Q: What does LDA give for Co₂AlSi [P4/mmm] (remark: doubtful: it includes the strain energy of another functional's geometry)?
A: The energy of mixing from CoSi and CoAl in the Pm-3m structure is -63.48 meV/atom.

Q: What does PBEsol give for InAuNiSn [P3m1] (+1.5% biaxial strain parallel to (11-20))?
A: The theoretical band gap is 0.00 eV.

Task: estimate the r²SCAN result for ScSi₂TaO₈ [I-4].
Answer: volume 9.4 Å³/atom

Task: estimate the EAM (force field) result for TiAg3 [P63/mmc] (+2% biaxial strain in the (0001) plane, other dimensions held) (remark: without LO-TO splitting).
Answer: top optical phonon 200 cm-1